According to a fit to the RPA's screening (on r²SCAN's bands), LiHg$_2$InTe$_4$ (I$\bar{4}$2m, no. 121) has a range-separation parameter of the model dielectric function of 1.11 Å⁻¹.
At the r²SCAN+rVV10 level, Bi$_2$MoO$_5$I$_2$ (Amm2, no. 38) shows a heat of formation of -1.40 eV atom⁻¹.